DFT results

I in an interstitial position in orthorhombic TiSi in Pnma (I pushes one Si aside and takes its lattice position, I2 atmosphere at 1 bar, barring compound formation) was studied in RPBE on rescaled r²SCAN geometries (remark: not checked against measurements; the lowest interstitial has a host atom off its site, which may take a high barrier to reach; in the undisturbed crystal it would dissolve less, bind to vacancies much more strongly and perhaps move faster; the small cell strains the interstitial, raising its energy), where its log₁₀ c$_{eq}$ (dissolved I atoms per host atom, T = 100 °C) equals -113.9, its log₁₀ c$_{eq}$ (dissolved I atoms per host atom, T = 400 °C) equals -65.3 and its log₁₀ c$_{eq}$ (dissolved I atoms per host atom, T = 800 °C) equals -42.7.